r2SCAN run on (100)-oriented tetragonal Cu1 Ge2 La1 Ni1 surface [P4/nmm], 4.2 Å thin film finished: nearest-neighbor distance averaged over all atoms = 2.463 Å, height difference between the highest and lowest nuclei in the film = 3.016 Å, shortest interatomic distance d_min = 2.321 Å